At the HSE06 level, the trigonal NiAl5(10-10) surface [P-3m1] (4.9 Å film) (remark: doubtful: it includes the strain energy of another functional's geometry) shows a surface formation energy of 1.06 J m⁻².

According to PBEsol, the rhombohedral Mg2Pd4AuBi(11-20) surface [R-3m] (6.8 Å film) has a surface formation energy of 1.05 J m⁻².

At the HSE06 level, the (110) surface of Ag4Sn [I4/m] (13.8 Å film) (remark: doubtful: it includes the strain energy of another functional's geometry) shows a surface formation energy of 0.86 J m⁻².

At the LDA level, the (010) surface of Cr2Ag2SbS6 [C2/m] (16.1 Å film) (remark: doubtful: it includes the strain energy of another functional's geometry) shows a surface formation energy of 0.66 J m⁻².